Calculated properties

At the DFT (r2SCAN) level, N_Si + H near the Si$_{3}$N$_{4}$/Si(001) interface (in the silicon, 2.1 Å away from interface 1) (remark: one site in one model; includes a wider rearrangement of the stack; not checked against measurements) shows a ΔE$_{rxn}$ for passivation (ref. molecular H$_{2}$, E$_{F}$ at Si midgap, neg. = exothermic) of -1.16 eV. At the DFT (r2SCAN) level, an N vacancy with added H near the interface of SiO2 on the polar faces of GaN (5.9 Å into the GaN from interface 2, the N face, (000-1), of GaN against SiO2) (remark: one site in one model; the passivant doesn't stay bonded at the defect; not checked against measurements) shows a final-minus-initial energy of the passivation reaction, exchanging atoms with molecular H$_{2}$, at E$_{F}$ = E$_{v}$ + E$_{g}$/2 of GaN of 0.26 eV. According to HISS, the C_Si–H complex near the interface between SiO$_{2}$ and the polar faces of 4H-SiC (depth 1.4 Å in the 4H-SiC, SiO$_{2}$ on C-face (000-1), interface 2) (remark: one site in one model; not checked against measurements) has a defect passivation energy (products minus reactants) for a molecular H$_{2}$ reservoir, with E$_{F}$ midway between the VBM and CBM of 4H-SiC of 0.37 eV. At the HISS level, a vacancy on an O site with H incorporated, near the interface of Al$_{2}$O$_{3}$ on GaAs(001) with Ga termination (0.1 Å into the amorphous Al2O3 from interface 1, the upper cation-terminated (001) face of GaAs against Al2O3) (remark: one site in one model; includes a wider rearrangement of the stack; a lower structure may be missing; its depth differs with its charge; not checked against measurements) shows a final-minus-initial energy of the passivation reaction, exchanging atoms with molecular H$_{2}$, at E$_{F}$ = E$_{v}$ + E$_{g}$/2 of GaAs of 0.17 eV. According to r2SCAN+rVV10, an O dangling bond (backed by one Si) with added H near the interface of amorphous SiO2 on monolayer MoS2 (distance from interface 2 into the amorphous SiO$_{2}$: 3.4 Å) (remark: one site in one model; a lower structure may be missing; the same calculation in HSE06 missed its lab check) has an energy of the passivation reaction with H$_{2}$ molecules as the atom reservoir, Fermi level at the mid-gap of monolayer MoS$_{2}$, exothermic < 0 of -2.87 eV. According to DFT (r2SCAN), B on Si's site with added H near the interface of SiO2 on Si(001) (model 2) (8.0 Å into the Si from interface 1) (remark: one site in one model; not checked against measurements) has a ΔE$_{rxn}$ for passivation (ref. molecular H$_{2}$, E$_{F}$ at Si midgap, neg. = exothermic) of 0.57 eV. According to HISS, In on Si's site with added H near the interface of SiO2 on Si0.75Ge0.25(001) strained to Si (z = 3.5 Å into Si$_{0.75}$Ge$_{0.25}$, with z = 0 at interface 1) (remark: one site in one model; not checked against measurements) has a final-minus-initial energy of the passivation reaction, exchanging atoms with molecular H$_{2}$, at E$_{F}$ = E$_{v}$ + E$_{g}$/2 of Si$_{0.75}$Ge$_{0.25}$ of 0.36 eV.